Na2Rb2STe (P4mm) by DFT (PBEsol) -> calculated band gap 1.9 eV
Ta2V (P4/nmm) by DFT (PBEsol) -> lowest optical phonon at the zone centre (negative if imaginary) 54.37 cm⁻¹